Calculated properties

r²SCAN with HSE06 band edges run on orthorhombic aluminum molybdate, niobium substituting for molybdenum, defect on 8d at 0.15, 0.1, 0.38, under the growth conditions where it forms most easily finished: E_form at the VBM (q = 0) = 2.41 eV, E_form at the VBM (q = -1) = 4.28 eV
r²SCAN run on Ba₃Sr₂Ag (space group Immm, No. 71) finished: mean atomic volume = 57 A^3/atom
HSE06 with spin–orbit coupling run on LiY₃Si₂O₈F₂ (space group C2/c, No. 15), conduction-band electrons finished: S at carrier concentration 1e+21 cm⁻³ and T = 300 K = -23 μV/K
HSE06 with spin–orbit coupling run on Cd₂OS (space group I-42d, No. 122) finished: undoped Seebeck coefficient at 900 K in the density-of-states scattering model = -722 μV/K
r²SCAN with spin–orbit coupling run on CaIrIn₄ (space group Pmma, No. 51), holes (remark: The undoped crystal's own electrons and holes change the coefficient by 10 μV/K or more up to 10²¹ per cm³ at 300 K, up to 10²¹ at 600 K and up to 10²¹ at 900 K, and the second set's often at heavier doping and lower temperature too. Those values hang on the overlap, and on giving electrons and holes the same relaxation time. HSE06 gives these bands no gap) finished: S at carrier concentration 1e+18 cm⁻³ and T = 900 K = 5 μV/K, S at carrier concentration 1e+19 cm⁻³ and T = 900 K = 5 μV/K, S at carrier concentration 1e+20 cm⁻³ and T = 900 K = 4 μV/K, S at carrier concentration 1e+21 cm⁻³ and T = 900 K = 2 μV/K
r²SCAN with spin–orbit coupling run on TlCrSnS4 (space group Pm) finished: m_orb(Cr) for M ∥ a = -0.019 Bohr magnetons, orbital magnetic moment of chromium with spins along the b axis = -0.017 Bohr magnetons
r²SCAN run on Y₅Ir₂Ag₂ (space group Cmce, No. 64) finished: electric field gradient (EFG) V_zz at iridium nuclei = -15.0 ×10²¹ V/m², Ir quadrupolar asymmetry parameter η_Q = 0.85, magnitude of the Ir quadrupole coupling constant = 296 MHz, Ir NQR frequency ν_NQR (highest line) = 165 MHz
r²SCAN+rVV10 with HSE06 band edges run on AlP(110)/CsPbF₃(110) heterostructure (remark: this method missed its lab check) finished: CBO (AlP − CsPbF₃) = 0.34 eV